Calculated properties

When MgVO3 (Cmcm) is calculated with PET-OMat-S+D3(BJ) (machine-learned potential) (remark: without LO-TO splitting), the maximum zone-center phonon frequency (no LO-TO splitting) is 966 cm⁻¹.
When In substituting for Ga in WNi6Ga (P4/mmm) (1 in 4) is calculated with r²SCAN+SOC, the substitution energy E_sub is 0.9 eV.
When Pb substituting for Rh in RhFeNi2O6 (R3) (1 in 4) is calculated with r²SCAN+rVV10, the net μ_spin per cell is 29 μB and the maximum local spin moment is 3.891 μB.
When a neutral Pt vacancy defect (VPt) in La2PtZn3Ga4 (P-4m2, no. 115) (calculated in a cell of 40 atoms) is calculated with HSEsol, the density of states N(E) averaged over approximately EF ± 0.4 eV is 0.349 states/eV per atom.
We ran DFT-HSE06 on neutral antisite Hf on the Sc sublattice (HfSc) in ScHfN2 (R-3m, no. 166) (calculated in a cell of 28 atoms) (remark: doubtful) and found that its density of states N(E) averaged over approximately EF ± 0.4 eV is 0.181 states/eV per atom.
We ran DFT-r2SCAN on NaPoSe2 (I4_1/amd, no. 141) and found that its cell parameter a is 6.034 Å, its length of lattice vector c is 11.90 Å, its density ρ is 5.974 g/cm^3, its average nearest-neighbor distance ⟨dNN⟩ is 2.902 Å and its shortest interatomic distance d_min is 2.863 Å.
When MgAgPdAl2 (P-1, no. 2) is calculated with DFT-r2SCAN, the mean separation ⟨d⟩ between palladium and its 11 closest neighbors is 2.827 Å.
We ran HSEsol+SOC on a (001)-oriented film of MgScNi (about 8 Å thick, orientation given in the ordered crystal's axes, with cadmium in place of the outermost magnesium) and found that its work function φ is 3.7 eV.
We ran rev-vdW-DF2 on MnNiSe4 (C2/m, no. 12) and found that its net spin moment is 0.4 μB per atom.
We ran DFT-r2SCAN on neutral antisite Sc on the In sublattice (ScIn) in ScIn (P4/mmm, no. 123) (supercell size: 32 atoms, chemical potential limit: Sc-rich) and found that its defect formation enthalpy ΔHf is -0.1 eV.
When HfTiAsP (P-6m2, no. 187) is calculated with SG4, the density of states N(E) averaged over approximately EF ± 0.4 eV is 0.340 states/eV per atom.
When the neutral Ti self-interstitial (Ti_{i}) in ScTi3 (P6_3/mmc, no. 194) (calculated in a cell of 24 atoms) is calculated with DFT-r2SCAN, the maximum host-atom displacement is 0.478 Å.
We ran MVS on TiAl2 (P63/mmc) and found that its density of states N(E) averaged over approximately EF ± 0.4 eV is 0.424 states/eV per atom.
We ran PET-OMAD-S (machine-learned potential) on SrPd2Al (P6_3/mmc, no. 194) and found that its atomic volume is 21 A^3/atom.
We ran DFT-HSE06 on LaAgAl4Ge2 (R-3m, no. 166) (remark: doubtful: it includes the strain energy of another functional's geometry) and found that its ΔEf is -0.3 eV/atom.
When Ge-site Bi (BiGe) (site 2 of 3) in CaGeO3 wollastonite (P-1, no. 2) (site fraction 1/6) is calculated with DFT-HSE06, the calculated maximum gap around the Fermi energy is 2.565 eV, the calculated HOMO-LUMO gap is 1.836 eV, the net μ_spin per cell is 1 μB and the maximum local spin moment is 0.475 μB.